First-principles data

Compound, Symmetry, Method, Result
ordered In₀.₄Ga₀.₆Sb, I4̄m2, PET-MAD-S 1.6+D3(BJ) (machine-learned potential), shear modulus (Hill average) 24.38 GPa; Young's modulus (Hill average) 62.34 GPa; elastic constant C11 83.71 GPa; elastic constant C12 19.62 GPa; elastic constant C13 36.43 GPa; elastic constant C33 69.43 GPa
O₂PtSc₂, I4/mmm, SevenNet-l3i5 (machine-learned potential), volume 14.5 Å³/atom